Task: estimate the r²SCAN result for the francium calcium chloride Fr2CaCl4 (I4/mmm, #139) (remark: doubtful: two programs disagree under PBEsol).
Answer: mean electronic relative permittivity 2.542, long-wavelength refractive index (mean over directions) 1.595 and birefringence (extraordinary less ordinary index) -0.001

Task: estimate the r²SCAN result for Cs4RbCuO2S (P4/mmm, #123) (remark: doubtful).
Answer: mean electronic relative permittivity 3.273 and long-wavelength refractive index (mean over directions) 1.809

Task: estimate the N12 result for the gold rhodium oxide AuRhO2 (P63/mmc, #194) (remark: doubtful).
Answer: mean electronic relative permittivity 13.57 and long-wavelength refractive index (mean over directions) 3.683

Task: estimate the LDA result for the barium tantalum selenide BaTa2Se6 (P-31m, #162) (remark: doubtful).
Answer: mean electronic relative permittivity 13.38 and long-wavelength refractive index (mean over directions) 3.658

Q: What does PBEsol give for ordered Cd0.5Mg0.5S0.5Se0.5 (R3m, #160) ((0001) biaxial strain, ε = -1.5%) (remark: doubtful)?
A: The mean electronic relative permittivity is 5.640 and the long-wavelength refractive index (mean over directions) is 2.375.

Q: What does AK13 give for the francium thallium gallium chloride Fr2TlGaCl6 (Fm-3m, #225) (using the Fr2TlInCl6 cell parameters)?
A: The mean electronic relative permittivity is 2.678, the long-wavelength refractive index (mean over directions) is 1.637 and the birefringence (extraordinary less ordinary index) is 0.000.

Q: What does r²SCAN give for Be2Hg2SeS3 (Pm)?
A: The mean electronic relative permittivity is 6.910 and the long-wavelength refractive index (mean over directions) is 2.629.

Task: estimate the r²SCAN result for the lithium beryllium sulfide Li2BeS2 (Ibam, #72).
Answer: mean electronic relative permittivity 4.330 and long-wavelength refractive index (mean over directions) 2.081

Q: What does EV93 give for Na3TeF (Pm-3m, #221)?
A: The mean electronic relative permittivity is 3.855, the long-wavelength refractive index (mean over directions) is 1.963 and the birefringence (extraordinary less ordinary index) is 0.000.

Q: What does PBEsol give for AgAsSnS4 (Imma) (remark: doubtful)?
A: The mean electronic relative permittivity is 11.77 and the long-wavelength refractive index (mean over directions) is 3.431.

Task: estimate the AK13 result for Al2SiSe (I-42d, #122).
Answer: mean electronic relative permittivity 7.511 and long-wavelength refractive index (mean over directions) 2.741

Task: estimate the r2SCAN+D4 result for the cesium rubidium gold chloride CsRbAuCl (R3m, #160).
Answer: mean electronic relative permittivity 2.972, long-wavelength refractive index (mean over directions) 1.724 and birefringence (extraordinary less ordinary index) -0.047